Computed values

crystal  space group  system  method  result
HfSn2SSe5  -  sheet  PBEsol  E_vac − E_VBM 5.9 eV
ordered Hf0.75Zr0.25S2  C2/m, #12  uniaxial [001] strain of +2%  PBE+D3(BJ)  lattice parameter a 23.81 Å; cell parameter along the b axis 3.597 Å; c-axis lattice parameter 6.371 Å; density 5.589 g cm⁻³; mean nearest-neighbor separation 2.541 Å; distance from hafnium to the closest atom in its first coordination shell 2.537 Å